Computed values

ordered Si0.5Ge0.5 (P3m1, trigonal) (1.5 GPa) was studied in HSE06, where its calculated VBM–CBM gap equals 1.00 eV. Experimentally, Si0.5Ge0.5 (alloy, amorphous) has an optical gap of 1.45 eV (film, hydrogenated a-Si,Ge:H, about 50 at.% Ge, glow discharge, Tauc plot). Zr6Al2GaC3 (C2/m, monoclinic) (-3% (001) biaxial strain, out-of-plane dimension fixed) was studied in GGA-PBEsol, where its average DOS within approximately ±0.4 eV of the Fermi level equals 0.453 states/eV per atom, its strain-induced change in total energy equals 33.14 meV/atom and its average in-plane stress (σxx + σyy)/2 (tensile > 0) equals -11.03 GPa. Within HSE06, Hf3NbC4 (P4/mmm, tetragonal) is found to have an average DOS within approximately ±0.2 eV of the Fermi level of 0.212 states/eV per atom. VNbO5 (P4/nmm, tetragonal) was studied in r2SCAN+D3(BJ) (remark: without LO-TO splitting), where its highest phonon wavenumber at q = 0 (without LO–TO splitting) equals 976 cm-1.